Calculated properties

## O vacancy with added N near the amorphous Al2O3/amorphous In3GaZn2O8 interface, 5.2 Å into the amorphous Al2O3 from interface 1
TASK results
remark: one site in one model; the same calculation in HSE06 missed its lab check
(+1/0) charge transition level above the VBM of amorphous In3GaZn2O8: 0.21 eV
(0/-1) charge transition level above the VBM of amorphous In3GaZn2O8: 1.20 eV

## tin substituting for indium together with added hydrogen near the amorphous HfO2/amorphous In3GaZn2O8 interface, 1.5 Å into the amorphous In3GaZn2O8 from interface 1
DFT-HSE06 results
remark: one site in one model; a metastable level; this method missed its lab check
(+1/0) charge transition level above the VBM of amorphous In3GaZn2O8: 2.25 eV